{"compound": "low cristobalite (SiO2)", "system": "neutral missing Si atom, 24-atom cell", "method": "DFT (LDA)", "total spin magnetic moment of the cell [μB]": 4, "maximum spin magnetic moment on a single atom [μB]": 0.764}
{"compound": "MoWSTe3", "space_group": "Cm, no. 8", "system": "nanosheet, 3 layers", "method": "PBE+D3(BJ)", "remark": "doubtful", "E_vac − E_VBM [eV]": 5.06}